DFT results

glassy InGaZnO4, O atom (bonded to 1 In, 2 Ga and 1 Zn at 1.87 to 2.49 Å), pristine, quenched model 3 | HSE06 on r2SCAN geometries (remark: such values missed their lab check; a learned potential made the glass; the sign means little, as η is near 1) | nuclear quadrupole coupling constant C_Q of ¹⁷O: 3.23 MHz